DFT results

Calculations on Ra$_2$Ag$_3$Au$_6$ (R-3c) (spin-restricted) with r2SCAN meta-GGA yield a formation energy of -0.43 eV per atom. Calculations on CsCoFeO$_4$ (Pna2$_1$) with HSE06 hybrid DFT yield a formation energy of -1.45 eV per atom.